First-principles data

Compound	Symmetry	Case	Method	Work function [eV]
YIrZn(100) slab	Cmcm	6.2 Å slab	HSEsol	3.60